Calculated properties

LAK on r²SCAN geometries gives an O atom (bonded to 2 In and 2 Zn; 3.98 Å from the defect) at an O vacancy (charge 0; the missing O was bonded to 1 In, 2 Ga and 1 Zn; nearest metals Zn at 1.7 Å, Ga at 1.8 Å, Ga at 1.9 Å, In at 2.5 Å and Zn at 3.7 Å) in a-InGaZnO4 (low density, 5.24 g/cc) (remark: such values missed their lab check; a learned potential made the glass) a quadrupole coupling C_Q of ¹⁷O of 2.41 MHz.